Calculated properties

1. the third transition state in the aqueous cleavage of the Si-N bond of Si(NH2)2(OH)-NHSiH3 (a cluster model of silicon nitride) by H2O2 (keeping its O-O bond), 3 further explicit waters, etchant at 1 mol/L, associative path; at this point: H transfer: B3LYP-D4/C-PCM Si–N distance to the leaving group 1.997 angstrom, imaginary frequency (absolute value) 557 1/cm
2. Si-N bond breaking in silicon nitride (modeled by the cluster SiF3-NHSiH3) by H2O with assistance from 1,2-ethanediamine in aqueous solution, explicit solvation by 3 further H2O, 1 mol dm⁻³ etchant, by an associative mechanism: PBE0-D3(BJ)/SMD//B3LYP-D4 (remark: this method missed its lab check) ΔG for forming the fourth intermediate, an adduct, from the isolated reactants at 25 °C -17.5 kJ mol⁻¹, Gibbs energy ΔG of the post-reactive complex relative to the reactants at infinite separation (25 °C) -70.2 kJ mol⁻¹
3. La-doped wurtzite AlN with La on 8.33% of cation sites, (0001) film, biaxial strain ε = -2%, one Al44La4N48 quasirandom cell, no domain walls: r²SCAN (remark: not checked against measurements) e33 piezoelectric coefficient 1.11 C/m², e31 piezoelectric coefficient -0.66 C/m², e15 piezoelectric coefficient -0.57 C/m², thin-film piezoelectric stress constant e31,f (clamped) -1.00 C/m²
4. amorphous SiO2 surface with an OH density of 4.1 nm⁻², reaction [C2H2N3]* + MoCl5 → Cl* + [C2H2N3]MoCl4 at a full inhibitor layer of 1,2,4-triazole (bound by triazole + OH* → C2H2N3* + H2O; 3.4 per nm²), 10 Pa gas pressure, 1.45 nm² cell: transition-state theory on optB88-vdW//r2SCAN+rVV10 (remark: not checked against measurements; one patch of a glass that a learned potential made; the slab has a lower form; with estimated vibrations) log10 of the site-normalised net rate (s⁻¹) at 250 °C, parallel reactions not considered 0.6, log10 of the site-normalised net rate (s⁻¹) at 400 °C, parallel reactions not considered 0.5, log10 of the site-normalised net rate (s⁻¹) at 550 °C, parallel reactions not considered 0.1